| crystal | symmetry | system | functional | theoretical band gap Eg [eV] |
|---|---|---|---|---|
| LaP3O9 | C2221 | - | DD-r2SCANH with spin-orbit coupling | 9.8 |
| CsRbSn2P2 | Pmc21 | - | HSE06 | 0.8 |
| Cd3ZnP8 | P21 | start: r²SCAN | GW (G0W0 from r2SCAN) | 2.1 |
| BaMg3GeN4 | No. 87 | - | HSE06 | 3.2 |